First-principles data

NaTiGe(PO4)3 (R-3) by r²SCAN with spin–orbit coupling → valence-band spin-splitting energy 0.00 meV, spin-splitting coefficient αVB 0.00 eV Å, spin splitting ΔCB 0.00 meV, spin-splitting coefficient α for conduction electrons 0.00 eV Å
CuBiF5 (C2/c, #15) by r²SCAN+U → Cu quadrupolar coupling constant CQ (absolute value) 120 MHz, frequency of the uppermost Cu NQR line 63.6 MHz